* aqueous [Sc(C2H4NO2)2(H2O)3]⁺, capped octahedral, singlet, ligand bound by 2 amine N and 2 carboxyl O; ligand, in any protonation state: glycinate: ωB97M-V/SMD//B3LYP-D4 with no outer waters Sc partial atomic charge (IAO) 1.43 e, mean intrinsic atomic orbital charge per glycinate ligand -0.48 e, average IAO charge per water ligand 0.18 e, most positive H atomic charge (IAO) 0.440 e